HSEsol predicts that the (0001) facet of Fe₄Co₃ (R-3m) (slab thickness = 5.7 Å) has a D(E) averaged from about 0.2 eV below to about 0.2 eV above EF of 0.290 states/eV per atom and a maximum site-projected spin moment of 3.392 Bohr magnetons.

GGA-PBEsol gives the (100) facet of Pd₂AgSn₈ (C2/m) (slab thickness = 8.2 Å) a D(E) averaged from about 0.2 eV below to about 0.2 eV above EF of 0.556 states/eV per atom.

HSE gives TiCu₃ (Pmmn) a D(E) averaged from about 0.2 eV below to about 0.2 eV above EF of 0.524 states/eV per atom.

HSE03 predicts that tetragonal Heusler FeRh₂Sn has a D(E) averaged from about 0.2 eV below to about 0.2 eV above EF of 0.230 states/eV per atom, a spin polarisation near the Fermi level of -7.42 % and a maximum site-projected spin moment of 3.608 Bohr magnetons.